First-principles data

formula & symmetry & system & method & result \\
\hline
GaRuMg & Amm2 & (100) slab, 10.5 Å film & r²SCAN+SOC & DOS within ~0.2 eV of EF 0.505 states/eV per atom \\
Ni2Pd3 & C2/c & - & vdW-DF-C09 & DOS within ~0.2 eV of EF 1.648 states/eV per atom; spin polarization P close to the Fermi level -79.49 %; maximum local spin moment 0.853 Bohr magnetons \\